{"compound": "NaHF2", "space_group": "I4/mcm", "method": "HSE06", "computed direct band gap [eV]": 9.49}